compound & space group & functional & calculated Eg [eV] \\
\hline
cubic MgTlCl3 & No. 221 & HSE06 & 5.33 \\